DFT results

Within MACE-MPA-0 (machine-learned potential), CdNaRbTe$_2$ [P2/c] is found to have a configurational energy (I-4m2 ordering taken as zero) of -15.19 meV per atom.